Calculated properties

formula; theory; remark; result
gas-phase ion-pair formation e⁻ + FeCp(CO) → FeCp⁻ + CO⁺ + e⁻; CCSD(T)//ωB97X-D3(BJ); "not checked against measurements; some of this molecule's thresholds have a large triples correction"; Eth (thermochemical, 0 K) 14.99 eV
CH2C* → CH2* + C* on Al-terminated Ni2Al3(10-11); optB88-vdW//rev-vdW-DF2; the same calculation in rev-vdW-DF2 missed its lab check; activation energy from the adsorbed reactant 1.65 eV